Simulation summary

[r²SCAN+rVV10] bare Cu(111) surface, As atom (bonded to 3 C, and to Cu of the surface) of intact adsorbed AsMe3, at a coverage of 1.14/nm²: bond length As-C = 1.95 Å, bond length As-Cu (to the surface) = 2.33 Å, height above the adsorbate-free surface's top heavy atom = 2.4 Å